Simulation summary

1. CaRu$_{2}$Ge$_{2}$ (I4/mmm, No. 139), cell and coordinates from the r²SCAN meta-GGA: LAK + Boltzmann transport with a constant mean free path (remark: the same calculation in r2SCAN missed its lab check; so anisotropic that a polycrystal's value can lie far from the mean) ordinary low-field Hall coefficient R$_{H}$ for B ∥ a at 295 K (negative for electrons) -13.2 ×10⁻¹⁰ m³/C, R$_{H}$ (ordinary, B → 0, B ∥ c, T = 295 K, negative if electron-like) 1.47 ×10⁻¹⁰ m³/C, ordinary R$_{H}$ at 295 K (low-field limit, directional average, negative if electron-like) -8.33 ×10⁻¹⁰ m³/C
2. L12 PdCu3 (Pm-3m), r2SCAN structure: LAK + Boltzmann transport with a constant relaxation time (remark: the same calculation in r2SCAN missed its lab check on Hall coefficients for a constant mean free path) ordinary low-field Hall coefficient R$_{H}$ at 295 K (negative for electrons) -0.834 ×10⁻¹⁰ m³/C
3. Sr$_{3}$In$_{4}$Pb (Cmcm, No. 63), r2SCAN-relaxed structure, a < b < c: r2SCAN + Boltzmann transport with a constant relaxation time (remark: this method missed its lab check on Hall coefficients for a constant mean free path; the mean Hall coefficient's sign depends on the scattering that is assumed; so anisotropic that a polycrystal's value can lie far from the mean) ordinary low-field Hall coefficient R$_{H}$ for B ∥ a at 295 K (negative for electrons) -22.4 ×10⁻¹⁰ m³/C, 295 K ordinary Hall coeff. (low field, B along b, − for electrons, + for holes) 30.2 ×10⁻¹⁰ m³/C, R$_{H}$ (ordinary, B → 0, B ∥ c, T = 295 K, negative if electron-like) 69.4 ×10⁻¹⁰ m³/C, ordinary R$_{H}$ at 295 K (low-field limit, directional average, negative if electron-like) 25.7 ×10⁻¹⁰ m³/C
4. LaPdAs (P6$_{3}$/mmc, No. 194), cell and coordinates from the r²SCAN meta-GGA: r2SCAN + Boltzmann transport with a constant mean free path (remark: this method missed its lab check; the mean Hall coefficient's sign depends on the scattering that is assumed; the bands' parts of the mean Hall coefficient nearly cancel, so unequal scattering could change even its sign; so anisotropic that a polycrystal's value can lie far from the mean) ordinary low-field Hall coefficient R$_{H}$ for B ∥ a at 295 K (negative for electrons) -14.4 ×10⁻¹⁰ m³/C, R$_{H}$ (ordinary, B → 0, B ∥ c, T = 295 K, negative if electron-like) -13.0 ×10⁻¹⁰ m³/C, ordinary R$_{H}$ at 295 K (low-field limit, directional average, negative if electron-like) -13.9 ×10⁻¹⁰ m³/C
5. EuGe2-type calcium disilicide, cell and coordinates from the r²SCAN meta-GGA: HSE06 + Boltzmann transport with a constant mean free path (remark: the same calculation in r2SCAN missed its lab check; the mean Hall coefficient's sign depends on the scattering that is assumed) ordinary low-field Hall coefficient R$_{H}$ for B ∥ a at 295 K (negative for electrons) -5.67 ×10⁻¹⁰ m³/C, R$_{H}$ (ordinary, B → 0, B ∥ c, T = 295 K, negative if electron-like) -16.3 ×10⁻¹⁰ m³/C, ordinary R$_{H}$ at 295 K (low-field limit, directional average, negative if electron-like) -9.21 ×10⁻¹⁰ m³/C
6. SrTl (Pm$\bar{3}$m, No. 221), cell and coordinates from the r²SCAN meta-GGA: HSE06 + Boltzmann transport with a constant mean free path (remark: the same calculation in r2SCAN missed its lab check) ordinary low-field Hall coefficient R$_{H}$ at 295 K (negative for electrons) -0.057 ×10⁻¹⁰ m³/C
7. Y2Al3Si2 (C2/m), r2SCAN structure, axes b < c < a: PBEsol + Boltzmann transport with a constant mean free path (remark: the same calculation in r2SCAN missed its lab check) ordinary R$_{H}$ at 295 K (low-field limit, directional average, negative if electron-like) 4.92 ×10⁻¹⁰ m³/C
8. niobium hemicarbide (P$\bar{3}$m1, No. 164): RPBE + Boltzmann transport with electron-phonon scattering (remark: the same calculation in r2SCAN missed its lab check on Hall coefficients for a constant mean free path; the lattice has imaginary phonons at 295 K in one or more functionals) ordinary low-field Hall coefficient R$_{H}$ for B ∥ a at 295 K (negative for electrons) -32.7 ×10⁻¹⁰ m³/C, R$_{H}$ (ordinary, B → 0, B ∥ c, T = 295 K, negative if electron-like) -23.1 ×10⁻¹⁰ m³/C, ordinary R$_{H}$ at 295 K (low-field limit, directional average, negative if electron-like) -29.5 ×10⁻¹⁰ m³/C, Hall mobility μ$_{H}$ limited by electron-phonon scattering (T = 295 K, from orientationally averaged quantities) 88 cm²/(V s)